DFT results

* β-SiC, gold on the silicon site, 3C polytype, charge +1, spin 1, about C1 symmetry, nucleus: Si with 4 C at 1.87 to 1.88 Å, 1.87 Å from the atom with the most spin: DD-PBE0 on HSE06 geometries (remark: the ground state is unsure; the isotropic part lacks core polarization) isotropic ²⁹Si hyperfine coupling a 9.23 MHz, axial ²⁹Si hyperfine coupling b (A∥ = a + 2b) 0.14 MHz
* diamond cubic Si, substitutional antimony impurity adjacent to a substitutional sulfur impurity, charge 0, spin 1/2, about C3v symmetry, nucleus: Si with 4 Si at 2.35 to 2.36 Å, 3.86 Å from the atom with the most spin, mean of 3 alike: PBEsol on HSE06 geometries (remark: the cell is far too small for this state; the isotropic part lacks core polarization) isotropic ²⁹Si hyperfine coupling a -15.4 MHz, axial ²⁹Si hyperfine coupling b (A∥ = a + 2b) -0.56 MHz